Simulation summary

crystal & symmetry & functional & cell volume per atom [Å^3/atom] \\
\hline
NbWMo intermetallic & P3m1 & GGA-PBEsol & 16.1 \\
Fe$_{2}$PtPd$_{9}$ intermetallic & P4/mmm & LDA & 13.8 \\